Computed values

| compound | space group | theory | remark | NH3 dissociated-state energy with the fragments next to each other (r2SCAN meta-GGA) [eV] |
|---|---|---|---|---|
| orthorhombic Sr2Zn2SnSi (011) | No. 59 | r2SCAN | on (011), N next to Sr and Zn, H to Sn | -1.33 |